At the r2SCAN+U level, MgTiW(PO4)3 (space group Cc) shows a heat of formation of -2.63 eV per atom.
According to r²SCAN, Ba6SrCa5 (space group C2/m) has a Ba 5d projected DOS at the Fermi level (states/eV per Ba atom) of 0.90, a Sr 4d projected DOS at the Fermi level (states/eV per Sr atom) of 0.62 and a Ca 3d projected DOS at the Fermi level (states/eV per Ca atom) of 0.46.
At the r²SCAN level, orthorhombic dichromium carbide (space group Pbcn, no. 60) shows a magnetic moment per atom of 0.00 μB per atom.
At the r²SCAN level, La4Ru2Zn (space group R-3m) shows a real part of the dielectric constant at a wavelength of 633 nm of 4.7 and an imaginary dielectric function ε_2(633 nm) of 19.
At the r²SCAN level, orthorhombic Fe14MnGe (space group Cmmm, no. 65) shows an unscreened plasma frequency of 4.01 eV, a root-mean-square Fermi velocity of 3.36 ×10⁵ m/s, a ρλ of 12.7 ×10⁻¹⁶ Ω m², a minimum plasma frequency of 3.80 eV, a largest principal value of ω_p of 4.38 eV and a resistivity × MFP along the best axis of 9.86 ×10⁻¹⁶ Ω m².
According to r²SCAN, rhombohedral BaCm(CO3)2F (space group R-3m, no. 166) has a C 2p electron count per atom (filled states) of 1.4, a VBM-referenced center of mass of the occupied C 2p partial DOS of -6.35 eV, an O 2p electron count per atom (filled states) of 4.8, a VBM-referenced center of mass of the occupied O 2p partial DOS of -3.57 eV, a F 2p electron count per atom (filled states) of 5.7 and a VBM-referenced center of mass of the occupied F 2p partial DOS of -3.01 eV.
According to r²SCAN, tetragonal CuIr4Ca2Ge3 (space group P-4m2, no. 115) has a width of the hyperbolic region of 0.00 eV and an average imaginary part of the interband relative permittivity (800–2500 nm) of 37.
According to r²SCAN, rhombohedral Cu4SbP10 (space group R3m, no. 160) has a modulus of elasticity in shear of 52.9 GPa, a Young's modulus E of 131 GPa, a Poisson's ratio σ of 0.24, a mass per unit volume of 4.21 g/cm3, a hydrostatic bulk modulus of 81.8 GPa and an A^U of 0.61.